RPBE gives a Si dangling bond backed by two O and one Si near the SiO2/Si(111) interface (1.4 Å into the amorphous SiO2 from interface 1, total charge 0, reaction: Si-H + HF → Si-F + H2) (remark: one path at one site in one model; not checked against measurements) a forward reaction barrier of 0.97 eV. RPBE gives a silicon dangling bond back-bonded to three silicon atoms near the interface of HfSiO4 with Si(001) (0.5 Å into the Si from interface 2, the lower (001) face of Si against HfSiO4, total charge 0, reaction: Si-H + HF → Si-F + H2) (remark: one path at one site in one model; not checked against measurements) a forward reaction barrier of 1.29 eV, a reverse energy barrier of 1.75 eV and a reaction energy ΔEr (EFS − EIS) of -0.46 eV. RPBE predicts that an N dangling bond (backed by three Si) near the interface of Si3N4 on Si(111) (5.2 Å into the amorphous Si3N4 from interface 1, total charge 0, reaction: N-H → bare N + H on a nearby anion) (remark: one path at one site in one model; not checked against measurements) has a forward reaction barrier of 0.76 eV, a reverse energy barrier of 0.42 eV and a reaction energy ΔEr (EFS − EIS) of 0.34 eV. HISS gives a vacant O site near the interface of orthorhombic-phase Hf0.5Zr0.5O2(100) on amorphous Al2O3 (1.3 Å into the amorphous Al2O3 from interface 1, total charge 0, reaction: the O vacancy + H2 → 2 H on its cations) (remark: one path at one site in one model; the reactants have a lower arrangement; not checked against measurements) a forward reaction barrier of 0.14 eV and a reaction energy ΔEr (EFS − EIS) of -2.21 eV. HSE06+D3(BJ) gives an O vacancy near the interface of a-Al2O3 on ML MoS2 (2.1 Å into the amorphous Al2O3 from interface 1, total charge +1, reaction: H in the O vacancy → the vacancy + H on a nearby anion) (remark: one path at one site in one model; an end point may not be fully relaxed; may include a change elsewhere in the stack; not checked against measurements) a forward reaction barrier of 2.31 eV, a reverse energy barrier of 1.54 eV and a reaction energy ΔEr (EFS − EIS) of 0.78 eV. r²SCAN+rVV10 predicts that an O vacancy near the interface of m-HfO2(001) on a-SiO2 (6.0 Å into the amorphous SiO2 from interface 1, total charge 0, reaction: Si-Si + HCl → Si-Cl + H-Si) (remark: one path at one site in one model; the reactants have a lower arrangement; not checked against measurements) has a forward reaction barrier of 1.16 eV and a reaction energy ΔEr (EFS − EIS) of -0.77 eV. HSE06 predicts that a regular Si-O bond near the interface of amorphous Y2O3 on amorphous SiO2 (0.7 Å into the amorphous SiO2 from interface 1, total charge 0, reaction: among the atoms of Si-O + a free H atom, a step that breaks Y-O, Y-O and Si-O and forms Y-O, Y-O, Y-O and O-H) (remark: one path at one site in one model; a more direct path may be much lower; an end point may not be fully relaxed; may include a change elsewhere in the stack; not checked against measurements) has a forward reaction barrier of 1.06 eV and a reverse energy barrier of 1.72 eV. r2SCAN gives an O vacancy near the amorphous SiO2/β-Ga2O3(-201) interface (1.7 Å into the β-Ga2O3 from interface 1, total charge +1, reaction: H in the O vacancy → the vacancy + H on a nearby anion) (remark: one path at one site in one model; not checked against measurements) a forward reaction barrier of 1.56 eV, a reverse energy barrier of 1.55 eV and a reaction energy ΔEr (EFS − EIS) of 0.01 eV. r2SCAN gives C adatom over second-layer C, dangling bond backed by three Si, near the SiO2 interface on polar 4H-SiC (0.5 Å into the amorphous SiO2 from interface 1, the Si face, (0001), of 4H-SiC against SiO2, total charge 0, reaction: among the atoms of C• + H2O, a step that breaks Si-C and O-H and forms C-H) (remark: one path at one site in one model; a more direct path may be much lower; the start is hardly a minimum; not checked against measurements) a forward reaction barrier of 0.00 eV. HSE06 predicts that a silicon dangling bond back-bonded to three silicon atoms near the interface of Al2O3 with Si(001) (0.9 Å into the Si from interface 1, the upper (001) face of Si against Al2O3, total charge 0, reaction: Si-H → bare Si + H on a nearby anion) (remark: one path at one site in one model; this method missed its lab check) has a forward reaction barrier of 0.68 eV. r2SCAN predicts that the As_2O≡Ga• defect near the interface of Al2O3 on cation-ended In0.5Ga0.5As(001) (0.5 Å into the In0.5Ga0.5As from interface 2, the lower cation-terminated (001) face of In0.5Ga0.5As against Al2O3, total charge 0, reaction: Ga-H + NH3 → Ga-NH2 + H2) (remark: one path at one site in one model; not checked against measurements) has a forward reaction barrier of 1.43 eV, a reverse energy barrier of 1.21 eV and a reaction energy ΔEr (EFS − EIS) of 0.22 eV. LC-ωPBE predicts that an As dangling bond (backed by three Ga) near the interface of HfO2 on GaAs(110) (1.2 Å into the GaAs from interface 2, the lower (110) face of GaAs against HfO2, total charge 0, reaction: As• + H2O → As-OH + H) (remark: one path at one site in one model; the released atom ends up bonded, not free; an end point may not be fully relaxed; more than one step, with one saddle converged; the path dips below its start; no saddle lies above both ends; not checked against measurements) has a forward reaction barrier of 2.36 eV. HSE06 gives near-interface N vacancy in Al2SiO5/GaN(0001) (6.2 Å into the GaN from interface 2, the N face, (000-1), of GaN against Al2SiO5, total charge +2, reaction: H in the N vacancy → the vacancy + H on a nearby anion) (remark: one path at one site in one model; not checked against measurements) a forward reaction barrier of 2.31 eV.